DFT results

formula, space group, functional, result
WRuCoAl9, #146, PET-OMat-S (machine-learned potential), heat of formation -0.24 eV atom⁻¹
Al3NAs2, #156, PET-OMat-S (machine-learned potential), volume 18.8 A^3/atom